Computed values

formula	space group	theory	density of electronic states g(E) within roughly 0.4 eV on either side of the Fermi level [states/eV per atom]	Γ-point frequency of the computational cell's topmost phonon branch [1/cm]
hexagonal MgRuO3	P6322	HSEsol	0.407	710.9